First-principles data

Crystal & Case & Method & Remark & Result \\
\hline
amorphous SiO$_{2}$ surface with an OH density of 4.1 nm⁻² & reaction [C4H9O3P]H* + MoOCl4 → [C4H9O3P]MoOCl3* + HCl at a full inhibitor layer of butylphosphonic acid (bound by BuPO3H2 + OH* → PC4H10O3* + H2O; 3.4 per nm²), less one molecule per cell,, supercell area 1.45 nm², p$_{gas}$ = 10 Pa & transition-state theory on r²SCAN+rVV10 & not checked against measurements; from a constrained structure, not a true saddle; one patch of a glass that a learned potential made; the products lie above the transition state; the slab has a lower form; with estimated vibrations & Arrhenius activation energy E$_{a}$ with the adsorbed state as initial state, T = 400 °C 1.27 eV; log10 of the forward prefactor in s⁻¹ at 400 °C, with the adsorbed state as the initial state 13.2; decadic logarithm of the rate coefficient in s⁻¹ for reaction out of the adsorbed state at 400 °C 3.7; log10 of the reactive uptake coefficient at 400 °C -6.7 \\
amorphous Si$_{3}$N$_{4}$ with 4.3 NH$_{2}$ and 4.3 NH per 100 Å² of surface & reaction N-H* + Hf(MeCp)2Me(OMe) → N-Hf(MeCp)2Me* + MeOH (Hf(MeCp)2Me(OMe) = methoxo(methyl)bis(methylcyclopentadienyl)hafnium), supercell area 1.16 nm², p$_{gas}$ = 10 Pa & transition-state theory on ωB97M-V//r²SCAN+rVV10 & r2SCAN+rVV10 missed its lab check on sticking probabilities; its edge-sharing tetrahedra may be unusually reactive; one patch of a glass that a learned potential made; the slab has a lower form & Arrhenius activation energy E$_{a}$ with the adsorbed state as initial state, T = 250 °C 0.93 eV; decadic logarithm of the rate coefficient in s⁻¹ for reaction out of the adsorbed state at 250 °C 1.8; log10 of the backward rate constant (s⁻¹) at 250 °C 9.6; log10 of the reactive uptake coefficient at 250 °C -7.6 \\
clean ruthenium (0001) surface & reaction HfCl4 → HfCl3* + Cl* at a full inhibitor layer of diethyl disulfide (bound by Et2S2 → 2 C2H5S*; 2.5 per nm²), less one molecule per cell,, supercell area 1.57 nm², p$_{gas}$ = 10 Pa & transition-state theory on r²SCAN+rVV10 & not checked against measurements; from a constrained structure, not a true saddle; the inhibitors move aside, over an unknown barrier; with estimated vibrations & Arrhenius activation energy E$_{a}$ with the adsorbed state as initial state, T = 250 °C 0.32 eV; log10 of the forward prefactor in s⁻¹ at 250 °C, with the adsorbed state as the initial state 13.1; decadic logarithm of the rate coefficient in s⁻¹ for reaction out of the adsorbed state at 250 °C 10.0; log10 of the backward rate constant (s⁻¹) at 250 °C 11.1; lg(r$_{f}$ / s⁻¹) per site, reverse reaction excluded, T = 250 °C 4.1 \\